homogeneous gas reaction in which Ti(CH$_{3}$)$_{3}$Cl and Al(CH$_{3}$)$_{3}$ swap ligands to yield Ti(CH$_{3}$)$_{4}$ and Al(CH$_{3}$)$_{2}$Cl by ωB97X-D3(BJ) → Ti-C distance (new bond in the first product) 2.06 Å, Ti-C Mayer bond order (new bond in the first product) 1.09, Hirshfeld charge on the Ti in the first product 0.56 e, Al-Cl distance (new bond in the second product) 2.11 Å, Al-Cl Mayer bond order (new bond in the second product) 1.14, Hirshfeld charge on the Al in the second product 0.58 e